We ran r²SCAN+rVV10 on Ge3Bi2Se6 [R3m] (at 0.5 GPa) and found that its cell volume per atom is 25 Å^3/atom.

When TiGdO3 [P6_3/mmc] is calculated with r²SCAN, the cell volume per atom is 13 Å^3/atom.

When Ag4Pd5 [I4/mmm] is calculated with GGA-PBEsol, the cell volume per atom is 15 Å^3/atom.

When AuNiNb6 [Pm-3] is calculated with SG4, the cell volume per atom is 17 Å^3/atom.